perovskite CaPbO3 was studied in r2SCAN with spin–orbit coupling (remark: The undoped crystal's own electrons and holes change the coefficient by 10 μV/K or more up to 10¹⁸ per cm³ at 900 K, and the second set's often at heavier doping and lower temperature too. Those values hang on the gap, and on giving electrons and holes the same relaxation time. r2SCAN usually makes a gap too narrow. HSE06 gives these bands a gap of 1.70 eV), where its intrinsic Seebeck coefficient at 900 K with DOS scattering equals -677 uV/K. Within r2SCAN with spin–orbit coupling, YbHgSn (space group P63mc) (remark: The undoped crystal's own electrons and holes change the coefficient by 10 μV/K or more up to 10²¹ per cm³ at 300 K, up to 10²¹ at 600 K and up to 10²¹ at 900 K, and the second set's often at heavier doping and lower temperature too. Those values, of which some even have their sign reversed, hang on the overlap, and on giving electrons and holes the same relaxation time. r2SCAN can close a real gap) is found to have an intrinsic Seebeck coefficient at room temperature with DOS scattering of -72 uV/K, an intrinsic Seebeck coefficient at 600 K with DOS scattering of -83 uV/K and an intrinsic Seebeck coefficient at 900 K with DOS scattering of -73 uV/K.